- Ge27As34S39 glass: r²SCAN (remark: a learned potential made the glass) dielectric constant κ (static) 12.0
- 54.6TiO2-36.1HfO2-9.3Al2O3 glass (mol%): r²SCAN+rVV10 (remark: a learned potential made the glass) ρ 5.915 g/cm3, tensile modulus 146 GPa, mean coordination of the cations 5.84, average bond distance 1.991 angstrom, energy of formation ΔEf -3.42 eV atom⁻¹
- amorphous Ge21As9Se42Te28: r²SCAN with HSE06's shift (remark: a learned potential made the glass) refractive index at 1550 nm 3.035
- amorphous Si10Te90: r²SCAN+rVV10 (remark: a learned potential made the glass) ρ 5.342 g/cm3, tensile modulus 17.9 GPa, average bond distance 2.731 angstrom, energy of formation ΔEf 0.0931 eV atom⁻¹
- Hf0.74Sc0.18Si0.08O1.461N0.299 glass: r²SCAN+rVV10 (remark: a learned potential made the glass) ρ 8.245 g/cm3, tensile modulus 144 GPa, mean coordination of the cations 5.98, average bond distance 2.097 angstrom, energy of formation ΔEf -3.31 eV atom⁻¹
- amorphous Ti38La35Hf27 oxide: r²SCAN+rVV10 (remark: a learned potential made the glass) ρ 6.344 g/cm3, tensile modulus 108 GPa, mean coordination of the cations 6.43, average bond distance 2.210 angstrom, energy of formation ΔEf -3.63 eV atom⁻¹
- 75HfO2-25Al2O3 glass (mol%): r²SCAN (remark: a learned potential made the glass) dielectric constant κ (static) 17.4
- amorphous Ge43Sb5Te44S8: r²SCAN with HSE06's shift (remark: a learned potential made the glass) refractive index at 1550 nm 4.619
- 41.6HfO2-19.5La2O3-28.6SiO2-10.4Al2O3 glass (mol%): r²SCAN with HSE06's shift (remark: a learned potential made the glass) calculated Tauc optical gap 5.87 eV, refractive index at 633 nm 1.885
- 60.2Ta2O5-25Al2O3-14.8HfO2 glass (mol%): r²SCAN with HSE06's shift (remark: a learned potential made the glass) calculated Tauc optical gap 4.85 eV, refractive index at 633 nm 1.987
- amorphous Ge40Te34Se26: r²SCAN+rVV10 (remark: a learned potential made the glass) ρ 5.012 g/cm3, tensile modulus 21.9 GPa, average CN 2.81, average bond distance 2.563 angstrom, energy of formation ΔEf -0.0395 eV atom⁻¹
- amorphous Ca50Al28Si22 oxide: r²SCAN (remark: a learned potential made the glass) dielectric constant κ (static) 9.61
- glassy Co63W13B24: r²SCAN (remark: a learned potential made the glass) ρ 10.44 g/cm3, average CN 12.0, average bond distance 2.427 angstrom, energy of formation ΔEf 0.0557 eV atom⁻¹
- 55Al2O3-45SiO2 glass (mol%): r²SCAN (remark: a learned potential made the glass) dielectric constant κ (static) 7.51
- Si0.63Sr0.21Y0.09Zr0.07O1.335N0.273 glass: r²SCAN with HSE06's shift (remark: a learned potential made the glass) calculated Tauc optical gap 4.61 eV, refractive index at 633 nm 1.734
- Si0.94Al0.06O0.237N1.156 glass: r²SCAN with HSE06's shift (remark: a learned potential made the glass) calculated Tauc optical gap 4.80 eV, refractive index at 633 nm 1.974